Computed values

cubic SnF3(111) on a cuprite Cu2O(111) substrate was studied in r2SCAN+rVV10 with HSE06 band edges, where its ΔE_v (SnF3 relative to Cu2O) equals -2.35 eV and its ΔE_c (SnF3 relative to Cu2O) equals -0.336 eV.
Within r2SCAN+rVV10 with HSE06 band edges, wolframite InNbO4(110) on a tetragonal CuGaS2(110) substrate is found to have a ΔE_v (InNbO4 relative to CuGaS2) of -2.62 eV and a ΔE_c (InNbO4 relative to CuGaS2) of 0.0645 eV.
Within r2SCAN+rVV10 with HSE06 band edges, I4/mmm Ba4Sb2O(001) on R-3m NaInSe2(10-14) is found to have a ΔE_v (Ba4Sb2O relative to NaInSe2) of 1.79 eV and a ΔE_c (Ba4Sb2O relative to NaInSe2) of 0.964 eV.
cubic Si(110) on an orthorhombic MgSiN2(010) substrate was studied in r2SCAN+rVV10 with HSE06 band edges, where its ΔE_v (Si relative to MgSiN2) equals 2.74 eV and its ΔE_c (Si relative to MgSiN2) equals -1.73 eV.
orthorhombic KO(010) on a rock-salt MgO(100) substrate was studied in r2SCAN+rVV10 with HSE06 band edges, where its ΔE_v (KO relative to MgO) equals 1.14 eV and its ΔE_c (KO relative to MgO) equals -1.31 eV.
Within r2SCAN+rVV10 with HSE06 band edges, F-43m InSb(100) on P21/c ZrO2(11-1) is found to have a ΔE_v (InSb relative to ZrO2) of 3.96 eV.
Within r2SCAN+rVV10 with HSE06 band edges, palmierite-type Ba3P2O8(01-15) on a monoclinic AlGa3N4(010) [wurtzite (11-20)] substrate is found to have a ΔE_v (Ba3P2O8 relative to AlGa3N4) of -2.06 eV and a ΔE_c (Ba3P2O8 relative to AlGa3N4) of 1.27 eV.
orthorhombic AlInN2(010) [wurtzite (10-10)] on an orthorhombic Ag3AsS4(110) substrate was studied in r2SCAN+rVV10 with HSE06 band edges, where its ΔE_v (AlInN2 relative to Ag3AsS4) equals -0.177 eV and its ΔE_c (AlInN2 relative to Ag3AsS4) equals 0.750 eV.
F-43m BN(110) on Pnma GeS(001), fit 3 was studied in r2SCAN+rVV10 with HSE06 band edges, where its ΔE_v (BN relative to GeS) equals -2.12 eV and its ΔE_c (BN relative to GeS) equals 1.98 eV.
Within r2SCAN+rVV10 with HSE06 band edges, Pm-3m SrZrO3(100) on F-43m GaSb(100), fit 2 is found to have a ΔE_v (SrZrO3 relative to GaSb) of -3.15 eV and a ΔE_c (SrZrO3 relative to GaSb) of 1.08 eV.
Fm-3m Li2Se(111) on R-3c Ga2O3(0001) was studied in r2SCAN+rVV10 with HSE06 band edges, where its ΔE_v (Li2Se relative to Ga2O3) equals 1.78 eV and its ΔE_c (Li2Se relative to Ga2O3) equals 0.826 eV.
monoclinic Al2O3(100) on a monoclinic Ga2O3(100) substrate was studied in r2SCAN+rVV10 with HSE06 band edges, where its ΔE_v (Al2O3 relative to Ga2O3) equals 0.484 eV and its ΔE_c (Al2O3 relative to Ga2O3) equals 2.95 eV. When the interface of Al2O3 with Ga2O3 is measured, the valence band offset is 0.5 eV (Ga2O3's edge is the higher, single crystal, gamma-Al2O3 by PLD, XPS Kraut method). When the interface of Ga2O3 with Al2O3 is measured, the conduction band offset is 1.65 eV (Al2O3's edge is the higher, film on (-201) Ga2O3, XPS).
Within r2SCAN+rVV10 with HSE06 band edges, cubic KBr(100) on an anti-Ruddlesden–Popper Ca4Bi2O(001) substrate, lattice match 2 is found to have a ΔE_v (KBr relative to Ca4Bi2O) of -4.70 eV and a ΔE_c (KBr relative to Ca4Bi2O) of -0.105 eV.
Within r2SCAN+rVV10 with HSE06 band edges, trigonal CaCd2As2(0001) on a vacancy-ordered double perovskite Cs2ZrCl6(111) substrate is found to have a ΔE_v (CaCd2As2 relative to Cs2ZrCl6) of 4.29 eV and a ΔE_c (CaCd2As2 relative to Cs2ZrCl6) of 0.270 eV.
cubic YNiBi(100) on a tetragonal SnO2(110) substrate, lattice match 2 was studied in r2SCAN+rVV10 with HSE06 band edges, where its ΔE_v (YNiBi relative to SnO2) equals 3.37 eV and its ΔE_c (YNiBi relative to SnO2) equals 0.737 eV.
Within r2SCAN+rVV10 with HSE06 band edges, orthorhombic Sr2PdO3(001) on a rhombohedral Al2O3(0001) substrate is found to have a ΔE_v (Sr2PdO3 relative to Al2O3) of 1.04 eV and a ΔE_c (Sr2PdO3 relative to Al2O3) of -5.12 eV.
Within r2SCAN+rVV10 with HSE06 band edges, P-4m2 InGaAs2(100) [zincblende (110)] on P42/mnm GeO2(110) is found to have a ΔE_v (InGaAs2 relative to GeO2) of 2.78 eV and a ΔE_c (InGaAs2 relative to GeO2) of -0.412 eV.
zircon-type HfSiO4(110) on a cubic BaSnO3(100) substrate was studied in r2SCAN+rVV10 with HSE06 band edges, where its ΔE_v (HfSiO4 relative to BaSnO3) equals -1.04 eV and its ΔE_c (HfSiO4 relative to BaSnO3) equals 3.67 eV.
rhombohedral LaCuO2(11-20) on a rhombohedral LiNbO3(11-20) substrate was studied in r2SCAN+rVV10 with HSE06 band edges, where its ΔE_v (LaCuO2 relative to LiNbO3) equals 2.60 eV and its ΔE_c (LaCuO2 relative to LiNbO3) equals 1.38 eV.
orthorhombic Sr2Ta2O7(010) on a tetragonal Si3Ge(112) [diamond structure (110)] substrate was studied in r2SCAN+rVV10 with HSE06 band edges, where its ΔE_v (Sr2Ta2O7 relative to Si3Ge) equals -3.74 eV and its ΔE_c (Sr2Ta2O7 relative to Si3Ge) equals -0.213 eV.
Within r2SCAN+rVV10 with HSE06 band edges, hexagonal Ba4Ta2O9(10-10) on a perovskite LaLuO3(100) substrate, lattice match 2 is found to have a ΔE_v (Ba4Ta2O9 relative to LaLuO3) of 1.10 eV and a ΔE_c (Ba4Ta2O9 relative to LaLuO3) of 0.149 eV.
Within r2SCAN+rVV10 with HSE06 band edges, R3m GeTe(11-20) on P42/nmc ZrO2(100), fit 2 is found to have a ΔE_v (GeTe relative to ZrO2) of 3.90 eV and a ΔE_c (GeTe relative to ZrO2) of -1.09 eV.
Within r2SCAN+rVV10 with HSE06 band edges, tetragonal CuAlS2(101) on a rhombohedral YOF(0001) substrate is found to have a ΔE_v (CuAlS2 relative to YOF) of 2.60 eV and a ΔE_c (CuAlS2 relative to YOF) of -0.919 eV.
Within r2SCAN+rVV10 with HSE06 band edges, R-3m Sb2Te2Se(0001) on P-3m1 CaMg2N2(0001) is found to have a ΔE_v (Sb2Te2Se relative to CaMg2N2) of -0.200 eV and a ΔE_c (Sb2Te2Se relative to CaMg2N2) of -3.30 eV.
Within r2SCAN+rVV10 with HSE06 band edges, cubic PbS(100) on a tetragonal SrHCl(001) substrate, lattice match 2 is found to have a ΔE_v (PbS relative to SrHCl) of 2.73 eV and a ΔE_c (PbS relative to SrHCl) of -1.87 eV.
Within r2SCAN+rVV10 with HSE06 band edges, cubic Ar(111) on a trigonal GaPO4(0001) substrate is found to have a ΔE_v (Ar relative to GaPO4) of -1.79 eV and a ΔE_c (Ar relative to GaPO4) of 1.91 eV.
F-43m SiGe(110) on Fm-3m K2SiF6(110) was studied in r2SCAN+rVV10 with HSE06 band edges, where its ΔE_v (SiGe relative to K2SiF6) equals 6.92 eV and its ΔE_c (SiGe relative to K2SiF6) equals -2.27 eV.
cubic ScAuSn(100) on an anti-Ruddlesden–Popper Ca4Bi2O(001) substrate was studied in r2SCAN+rVV10 with HSE06 band edges, where its ΔE_v (ScAuSn relative to Ca4Bi2O) equals 0.854 eV and its ΔE_c (ScAuSn relative to Ca4Bi2O) equals 0.0865 eV.
Within r2SCAN+rVV10 with HSE06 band edges, rhombohedral RbLuO2(10-14) on a rhombohedral BaGeF6(10-10) substrate is found to have a ΔE_v (RbLuO2 relative to BaGeF6) of 5.55 eV and a ΔE_c (RbLuO2 relative to BaGeF6) of 2.16 eV.
Fd-3m Ca2Ta2O7(100) on P4/nmm WO3(001) was studied in r2SCAN+rVV10 with HSE06 band edges, where its ΔE_v (Ca2Ta2O7 relative to WO3) equals 1.21 eV and its ΔE_c (Ca2Ta2O7 relative to WO3) equals 3.26 eV.
Within r2SCAN+rVV10 with HSE06 band edges, orthorhombic BaSiO3(001) on a tetragonal AgAlSe2(101) substrate is found to have a ΔE_v (BaSiO3 relative to AgAlSe2) of -1.83 eV and a ΔE_c (BaSiO3 relative to AgAlSe2) of 2.31 eV.
Within r2SCAN+rVV10 with HSE06 band edges, trigonal BaZnO2(10-12) on a cubic Ge(110) substrate, lattice match 2 is found to have a ΔE_v (BaZnO2 relative to Ge) of -3.24 eV and a ΔE_c (BaZnO2 relative to Ge) of 0.0690 eV.